Computed values

WF6 on fluorinated monoclinic ZrO2(-111) with 18.0 F/nm², adsorbed as the whole molecule, 0.75 per square nanometre
functional: ωB97M-V//r2SCAN+rVV10
remark: not checked against measurements; the surface is metastable, as it has a lower form
adsorption energy (negative if bound): -0.51 eV

ZrCl4 adsorbed on single-layer WS2 without a substrate, adsorbed as the whole molecule, 0.72 per square nanometre
functional: RPBE-D3//r2SCAN+rVV10
remark: not checked against measurements
adsorption energy (negative if bound): -0.52 eV

H2 adsorbed on Ir(111) precovered with 3.9 C per nm², 1.03 nm² cell
functional: RPBE//rev-vdW-DF2
remark: the same calculation in rev-vdW-DF2 missed its lab check on clean surfaces; an adsorbed state may be short-lived; only a state on top of the layer, and a chemisorbed one may have been missed
adsorption energy E_ads (negative = bound): 0.01 eV

AlMe2(OiPr) adsorbed on hydroxylated α-Al2O3(0001), with 15.3 bridging OH per nm², adsorbed as the whole molecule, 0.73 per square nanometre
functional: rev-vdW-DF2//r2SCAN+rVV10
remark: not checked against measurements; counts from the monomer, though the vapour can be largely dimers
adsorption energy (negative if bound): -2.01 eV

SiCl2I2 adsorbed on Si-terminated t-WSi2(112)
functional: r2SCAN+rVV10//rev-vdW-DF2
remark: the same calculation in rev-vdW-DF2 missed its lab check; an adsorbate has partly split
adsorption energy E_ads (negative = bound): -1.61 eV
formation energy relative to HCl(g), SiH4(g), HI(g) and H2(g): -4.59 eV

SiF2* on Ru(0001)
functional: r2SCAN+rVV10//rev-vdW-DF2
remark: the same calculation in rev-vdW-DF2 missed its lab check
adsorption energy E_ads (negative = bound): -3.30 eV
formation energy (gas-phase references: HF, SiH4, H2): -4.16 eV

atomic H adsorbed on α-cristobalite SiO2(101) with 4.9 Si-CH3 per nm², adsorbate loading of 0.61 per nm²
functional: HSE06-D3//r2SCAN+rVV10
remark: not checked against measurements; at best metastable, as a reacted form is lower in r2SCAN+rVV10
adsorption energy (negative if bound): -0.04 eV
adsorption energy referenced to half a gas-phase H2 molecule: 2.23 eV

Pt(MeCp)Me3 adsorbed on amorphous HfO2 with 6.7 OH per nm², adsorbed as the whole molecule, 0.84 per square nanometre
functional: ωB97M-V//r2SCAN+rVV10
remark: not checked against measurements; one small patch, and a learned potential made the glass
adsorption energy (negative if bound): -1.20 eV